DFT results

Formula; Case; Theory; Calculated energy gap [eV]; expt.
alpha-quartz GeO2; under uniaxial strain of +1.6% in the [1-100] direction; DFT (PBEsol); 3.34; unstrained GeO2 (hexagonal, quartz type, P3121): band gap 6.6 eV